First-principles data

C₂SnTeTi₄ (P-6m2) / r²SCAN / imaginary part of the interband dielectric function at 0.5 eV: 57 / imaginary part of the interband dielectric function at 0.75 eV: 46 / imaginary part of the interband dielectric function at 1 eV: 29 / imaginary part of the interband dielectric function at 1.25 eV: 25 / imaginary part of the interband dielectric function at 1.5 eV: 22 / imaginary part of the interband dielectric function at 2 eV: 14
ScMgIrPt (P4mm) / r²SCAN / V/N: 16.1 Å³ per atom
ZrNiRhSi2 (I-4m2) / r²SCAN / abs(CQ) for Ni: 4.59 MHz / highest ν_NQR(Ni): 2.30 MHz / principal component of the electric field gradient at the rhodium site: 0.17 ×10²¹ V/m² / ηQ(Rh): 0.40 / principal component of the electric field gradient at the silicon site: -0.91 ×10²¹ V/m² / ηQ(Si): 0.06
LaO₂₀Ti₁₁ (P-1) / r²SCAN+U / largest sphere-integrated spin magnetic moment: 0.64 μ_B
O₆ScSr₂W (P-1) / r²SCAN+U / modulus of elasticity in shear: 54.8 GPa / E: 148 GPa / Poisson's ratio σ: 0.35 / ρ: 6.40 g/cc / bulk modulus (K): 163 GPa / universal anisotropy: 2.4
In₂MgP₂Pt₇ (I4/mmm) / r²SCAN / Fermi-level density of states g(EF) in the presence of SOC: 0.36 per eV per atom
AuN₃Sc₄ (P6₃/mmc) / r²SCAN / distance between the nearest scandium and nitrogen atoms: 2.19 angstrom / distance between the nearest gold and scandium atoms: 2.94 angstrom
FePt₃Zn (C2/c) / r²SCAN / g(EF): 0.46 per eV per atom
La8Co3Ru (Cm) / r²SCAN / C11: 47.3 GPa / C12: 21.5 GPa / C13: 20.0 GPa / C22: 52.5 GPa / C23: 19.1 GPa / C33: 53.4 GPa
Ce2SF4 (R-3m) / r²SCAN+U / valence-band separation Ev1 − Ev2 within the VBM spin channel: 0.01 eV / energy spacing ΔE between the α- and β-spin valence-band tops: 1.23 eV
CrPS₂Se₂ (C2/m) / r²SCAN+rVV10 / band center ε_3p − E_VBM of occupied S states: -3.87 eV
AsCaMgSbSr (Cmc2₁) / HSE06 / calculated VBM–CBM gap: 1.61 eV